First-principles data

[HSE06 ΔSCF on r2SCAN geometries] amorphous InGaZnO4 (cooled at 3 K/ps), O atom (neighbours Ga at 1.81 Å (which has 4 O), Ga at 1.89 Å (6 O), In at 2.22 Å (6 O); 2.7 Å from the defect) at interstitial H (charge -1; as H on metal; nearest metals Zn at 1.6 Å, Ga at 2.0 Å, Zn at 2.2 Å, Zn at 2.8 Å and Ga at 2.9 Å) (remark: not checked against measurements; a learned potential made the glass; usually not the lowest form at this charge; without the cell's charged background, about 0.2 eV higher per unit of positive charge): XPS chemical shift ΔE_b of the O 1s level relative to its mean in the defect-free film = -0.26 eV